Calculated properties

## Al2 Cs2 O7 Sb2 (No. 164), K-on-Cs substitution (K_Cs), on 1 of 6 sublattice sites
PBEsol results
substitutional energy: 0.10 eV